First-principles data

reaction Ru(C2H5)Cp(CO)2* → RuCp(CO)2* + C2H5* on Ru(10-15)
functional: harmonic transition-state theory on optB88-vdW//rev-vdW-DF2
remark: the same calculation in rev-vdW-DF2 missed its lab check on barriers
log10 of the forward rate constant in s⁻¹ (200 °C): 2.5
log10 of the forward rate constant in s⁻¹ (300 °C): 4.4
log10 of the forward rate constant in s⁻¹ (400 °C): 5.8
log10 of the backward rate constant in s⁻¹ (300 °C, per site at unit coverages): -12.6
log10 of the reaction probability per collision from the gas (300 °C): 0.0

non-crystalline HfO2 with 6.7 surface OH groups per square nanometer, reaction O-H* + HfCp2Cl2 → O-Hf(C5H5)Cl2* + CpH (HfCp2Cl2 = dichlorobis(cyclopentadienyl)hafnium) at a full inhibitor layer of butanethiol (bound by BuSH + OH* → C4H9S* + H2O; 3.3 per nm²), less one molecule per cell,, 1.19 nm² supercell
functional: optB88-vdW//r²SCAN+rVV10
remark: not checked against measurements; from a constrained structure, not a true saddle; one patch of a glass that a learned potential made
transition-state energy (relative to the separated reactants): 0.14 eV
activation barrier (from the adsorbed state): 1.21 eV
shift of the transition-state energy by the inhibitor (inhibited less uninhibited surface, each at its best site): 0.87 eV

a-InGaZnO4, O atom (neighbours Ga at 1.91 Å (which has 4 O), In at 2.08 Å (5 O), Zn at 2.19 Å (4 O), In at 2.38 Å (3 O); 2.98 Å from the defect) at an O vacancy holding one H (charge -1; as H on metal; the missing O was bonded to 3 In and 1 Zn; nearest metals In at 2.1 Å, Zn at 2.3 Å, In at 2.5 Å, In at 2.8 Å and Ga at 3.0 Å)
functional: r2SCAN meta-GGA
remark: not checked against measurements; a learned potential made the glass; it may ionize in a larger cell; metals trap two of the electrons, and in HSE06 such forms are almost never as stable as charge +1; includes a lasting rearrangement of the glass; without the cell's charged background, about 0.2 eV higher per unit of positive charge; with the core hole its sign may differ
initial-state O 1s binding-energy shift (relative to its element's mean in the defect-free film): 0.74 eV
initial-state O 1s binding-energy shift (relative to the same atom without the defect): 0.72 eV

gaseous SeF4, name: selenium tetrafluoride
functional: ωB97M-V//ωB97X-D3(BJ)
F 2p share of the orbital emptied by vertical ionization: 67 %
Se 4s share of the orbital emptied by vertical ionization: 16 %
Se 4p share of the orbital emptied by vertical ionization: 14 %
root-mean-square radius of the orbital emptied by vertical ionization: 1.7 Å

α-cristobalite SiO2(101) with 2.4 OSiMe3 and 2.4 OH per nm², surface O atom (bonded to H and Si, and to B of the adsorbate; 3.3 Å below the adsorbate-free surface's top heavy atom) beside intact adsorbed BCl3, coverage 0.61 per nm²
functional: r²SCAN ΔSCF on r²SCAN+rVV10 geometries
remark: its lab check passed, but had no case like this; one of several forms of this termination; at best metastable, as a reacted form is lower
core-level O 1s binding energy (from the vacuum level of the adsorbate-free surface, calibrated to one measured line): 539.76 eV
core-level O 1s binding-energy shift (relative to the substrate's own line): 2.49 eV
initial-state part of the O 1s shift (relative to the substrate's own line): 2.44 eV
final-state (screening) part of the O 1s shift (relative to the substrate's own line): 0.05 eV

CH2CHCH2O(a) → CHCHCH2O(a) + H(a) on the Co(0001) facet
functional: harmonic transition-state theory on r²SCAN+rVV10//rev-vdW-DF2
remark: the same calculation in rev-vdW-DF2 missed its lab check on barriers
log10 of the forward rate constant in s⁻¹ (200 °C): 5.6
log10 of the forward rate constant in s⁻¹ (300 °C): 6.9
log10 of the forward rate constant in s⁻¹ (400 °C): 7.9
log10 of the backward rate constant in s⁻¹ (300 °C, per site at unit coverages): 8.1

trigonal tungsten semicarbide (W2C) (P-31m), interstitial Si (Si_i)
functional: PBEsol on r²SCAN geometries
remark: not checked against measurements
solution energy (against bulk Si): 3.87 eV

wurtzite AlN (P63mc), Ga on Al's site next to a vacancy of Al, in the lowest form on its migration path
functional: HSE06 hybrid DFT
remark: a rival form or path lies close; not checked against measurements
relaxation volume (charge -3, Fermi level at the valence band top): 9.2 Å³
relaxation volume (charge -3, Fermi level at the conduction band bottom): -11.8 Å³

amorphous In-Zn oxide (In:Zn = 1:3), Zn atom (neighbours O at 1.95, 1.97 and 2.07 Å; H at 1.71 Å; nearest metal Zn at 2.94 Å; 1.71 Å from the defect) at an O vacancy holding two H (charge 0; as two H on metals; the missing O was bonded to 3 In and 1 Zn; nearest metals In at 2.1 Å, Zn at 2.1 Å, In at 2.2 Å, In at 2.6 Å and Zn at 2.9 Å)
functional: r2SCAN meta-GGA
remark: such values missed their lab check; a learned potential made the glass; the sign means little, as η is near 1
quadrupole coupling C_Q of ⁶⁷Zn: -20.8 MHz
field-gradient asymmetry η: 0.90

the gas-phase reaction HfCpCl3 + Si(NH2)(OSiH3)3 → Hf(NHSi(OSiH3)3)Cl3 + CpH, second reactant: a molecular model of an amino group on oxide; surface modeled: silicon oxynitride
functional: ωB97X-D3(BJ)
H-C distance (new bond in the second product): 1.11 Å
H-C Mayer bond order (new bond in the second product): 0.92

a-SiCN:H with 39 at.% H (modeled as Si36N22C28H54), reaction Si-N + H2 → Si-H + H-N of one molecule with one Si-N bond, at one 1.77 Å bond picked for a low product, with the attacked Si bonded to 1 H, 1 N and 2 C, and the leaving N to 1 H and 2 Si at angles of 114° and 121° to the bond, with the molecule beside it, before it reacts
functional: r²SCAN+rVV10
remark: the glass is a bond-switching model
Bader charge of the attacked Si: 2.84 e
Bader charge of the leaving N: -1.95 e
Bader charge of the molecule's attacking H: -0.02 e
Bader charge of the transferred H: 0.01 e

fluorinated bixbyite In2O3(111) with 3.4 F/nm², reaction In* + 3 F* → In vacancy + InF3(g) at a top In atom (originally bonded to 3 O and 3 F), 1.78 nm² surface cell
functional: ωB97M-V//r²SCAN+rVV10
remark: not checked against measurements
desorption energy of the etch product: 6.68 eV

pseudomorphic Fe overlayer on fcc Co(100)
functional: r²SCAN+rVV10
biaxial misfit strain (positive if stretched) (against its own bcc (100)): -13.2 %
biaxial misfit strain (positive if stretched) (against fcc (100) at the same volume per atom): -2.6 %

the gas-phase ion-pair formation e⁻ + SeF3 → SeF2⁺ + F⁻ + e⁻
functional: r²SCAN-D4//ωB97X-D3(BJ)
remark: not checked against measurements
thermochemical threshold energy at 0 K: 9.40 eV

fcc Cu(110) with a Cl coverage of 3.7 atoms/nm², randomly deposited and annealed, average of 2 samples, 108 Å² surface supercell
functional: PBEsol + Boltzmann transport
remark: the same calculation in r2SCAN missed its lab check
diffuseness 1 - p of electron scattering (share of drift momentum lost, 0 if specular): 0.349
added resistivity times thickness per surface of a thick film (averaged over current directions): 4.57 μΩ cm nm
added resistivity times thickness per surface of a thick film (current along [1-10]): 4.55 μΩ cm nm
added resistivity times thickness per surface of a thick film (current along [001]): 4.59 μΩ cm nm

N replacing one Se atom in isolated 1L puckered GeSe
functional: HSE06 hybrid DFT
most stable charge with Fermi level in mid gap: -1 e
highest stable charge: 0.00 e
lowest stable charge: -1 e

aqueous complexation reaction [Cr(H2O)6]³⁺ + H2PO4⁻ = [Cr(H2PO4)(H2O)5]²⁺ + H2O, ligand, in any protonation state: phosphate
functional: ωB97M-V/C-PCM//B3LYP-D4 with no outer waters
remark: the same calculation in ωB97M-V/SMD missed its lab check
log10 of the binding constant at 25 °C: 19.4

Si0.5Ge0.5(100)-(2×1), with one Cl on each dimer atom, etch step (*Ge)(*Si)GeCl2 + HCl(g) → (*Si)GeCl3 + *GeH (HCl breaking the Ge-Ge back bond; once the site has reacted with 1 HCl), at the Ge that starts bonded to Cl at 2.17, Cl at 2.18, Si at 2.41 and Ge at 2.45 Å, whose 2.45 Å bond breaks, 1.22 nm² cell
functional: HSE06-D3(BJ)//r²SCAN+rVV10
remark: r2SCAN+rVV10 missed its lab check on barriers; includes the strain of a crowded layer; one random arrangement of the alloy
activation barrier (from the adsorbed state): 1.96 eV
transition-state energy (relative to the separated reactants): 1.76 eV
reverse barrier: 1.65 eV
overall barrier (largest rise from any state to a later one): 1.96 eV

the gas-phase dissociation SiH3(OAc) → SiH2(OAc) + H
functional: PBE0-D3(BJ)//ωB97X-D3(BJ)
remark: not checked against measurements
bond dissociation energy at 0 K: 3.76 eV

the gas-phase dissociative electron attachment e⁻ + AlMe2(OEt) → AlMe2 + OEt⁻
functional: CCSD(T)//ωB97X-D3(BJ)
remark: not checked against measurements
thermochemical threshold energy at 0 K: 3.43 eV

cubic vanadium metal (V) (Im-3m), interstitial O (O_i), energetically favored site, oxygen surrounded by 6 V, supplied by H2O decomposition giving off H2
functional: r2SCAN meta-GGA
remark: this method missed its lab check on heats of solution; run without spin, though r2SCAN would give the crystal moments
solution energy (without zero-point energy): -2.31 eV
solution energy (with zero-point energy): -2.52 eV

tetragonal dizinc stannate (Zn2SnO4) (P4122), Sb-on-Zn substitution (Sb_Zn), 4c Wyckoff site, 4 O neighbors, mean distance 1.99 Å
functional: r2SCAN meta-GGA
unpaired electrons (charge +3): 0.0
unpaired electrons (charge +2): 1
unpaired electrons (charge +1): 0.0
local moment on the Sb atom (charge +2, in its PAW sphere): 0.18 μB

elemental silicon (Si), C–H defect pair (C_i–H_i), overall spin moment 0 μB when the defect charge is +1, 1 μB when it is 0
functional: HSE06 hybrid DFT
remark: such values missed their lab check
relaxation energy (charge +1, from the geometry of charge 0): 0.19 eV
Huang Rhys factor (charge +1, from the geometry of charge 0): 9.3
effective phonon energy (charge +1, along the +1/0 configuration coordinate): 21 meV
relaxation energy (charge 0, from the geometry of charge +1): 0.09 eV
Huang Rhys factor (charge 0, from the geometry of charge +1): 4.5
effective phonon energy (charge 0, along the +1/0 configuration coordinate): 20 meV

breaking of the Ge-Si bond in a cluster model of SiGe, GeH2(SiH3)-SiH3, on reaction with F⁻ in the aqueous phase, 3 additional explicit water molecules, 1 M etchant, direct pathway without adduct formation
functional: ωB97M-V/C-PCM//B3LYP-D4
remark: this method missed its lab check; ωB97M-V's barriers for Ge and SiGe are far above those from measured etch rates
Gibbs energy barrier at 25 °C (largest rise from the reactants or any minimum reached first): 164.7 kJ/mol
log10 of the Eyring rate per bond in s⁻¹ (25 °C, 1 mol/L of etchant): -16.1

an O dangling bond (backed by one Al) near the interface of amorphous Al2O3 on monolayer MoS2, 0.3 Å into the amorphous Al2O3 from interface 2, Fermi level at the VBM of monolayer MoS2, against H2 molecules
functional: HISS
remark: one site in one model; a nearby site is lower; a lower state of another sort isn't counted; not converged with the cell's size; not checked against measurements
formation energy from the H-passivated site (charge -1): 4.19 eV

otherwise hydrogen-terminated 4H-SiC(000-1) surface, reaction SiH3* + H* → SiH2* + H2(g) (elimination from an adsorbed fragment; the group's H leaves with the other site's H) at two neighbouring top atoms (C-SiH3 and C-H), 0.98 nm² supercell
functional: HSE06-D3(BJ)//r²SCAN+rVV10
remark: not checked against measurements
reaction energy (to the separated products): 2.04 eV
reaction energy (to the adsorbed products, before desorption): 1.95 eV
desorption energy of the gaseous product: 0.08 eV

gas-phase negative ion formation via e⁻ + ZnCl(OSiH3) → Zn(OSiH3) + Cl⁻
functional: PBE0-D3(BJ)//ωB97X-D3(BJ)
remark: not checked against measurements
thermochemical threshold energy at 0 K: 0.88 eV

CH4(a) → CH3(a) + H(a) on the Ir(211) facet
functional: harmonic transition-state theory on RPBE//rev-vdW-DF2
remark: the reactant is unbound in this method, so this means little
log10 of the forward rate constant in s⁻¹ (200 °C): 9.6
log10 of the forward rate constant in s⁻¹ (300 °C): 10.0
log10 of the forward rate constant in s⁻¹ (400 °C): 10.3

reaction of adsorbed MoO2Cl2 with adsorbed SiH3 to form adsorbed MoO2Cl and SiH3Cl on Mo(111)
functional: optB88-vdW//rev-vdW-DF2
remark: this method puts whole depositions too far uphill
reaction energy (each species adsorbed separately): 1.23 eV

clean Rh(111), reaction Cl* + H* → HCl (ligand's removal by adsorbed hydrogen; following HCl → Cl* + H*), 0.99 nm² surface cell
functional: transition-state theory on r²SCAN+rVV10
remark: not checked against measurements; r2SCAN+rVV10's magnetism here may be an artefact; the products lie above the transition state
log10 of the rate constant of crossing the barrier in s⁻¹ (100 °C): -8.6
log10 of the rate constant of crossing the barrier in s⁻¹ (200 °C): -3.6
log10 of the rate constant of crossing the barrier in s⁻¹ (300 °C): -0.4
log10 of the rate constant of crossing the barrier in s⁻¹ (400 °C): 1.9

water-induced splitting of the Si–N linkage of SiF3-N(SiH3)2 (a molecular model of silicon nitride) in aqueous media, extra explicit H2O: 3, medium: pure water, path: associative, not the lowest found
functional: PBE0-D3(BJ)/SMD//B3LYP-D4
remark: this method missed its lab check; ωB97M-V's Si-N barriers are far below those from measured etch rates
Gibbs energy barrier at 25 °C (largest rise from the reactants or any minimum reached first): 36.4 kJ/mol

amorphous GaZnO_x (Ga/Zn = 5/1), Ga atom (bonded to 4 O at 1.83 to 1.86 Å) (the higher in coupling of 2 such), defect-free, melt-quenched sample 2
functional: LAK on r²SCAN geometries
remark: such values missed their lab check; a learned potential made the glass
quadrupole coupling C_Q of ⁷¹Ga: 26.9 MHz